Computed values

Within r2SCAN meta-GGA, Si on the W site at the (103)[010] symmetric tilt grain boundary in C11b WSi2 (substituting for W 2.0 Å from the boundary plane, one antisite atom per 1.00 nm²) (remark: not checked against measurements) is found to have an energy change on moving the solute from a substitutional site in bulk WSi2 to the segregation site of -1.36 eV.